Calculated properties

* HgZn6Te7 (P1), As substituting for Te (site 1 of 7), 1 in 14: PBEsol calculated widest gap near the Fermi level 0.778 eV, calculated gap between filled and empty levels 0.000 eV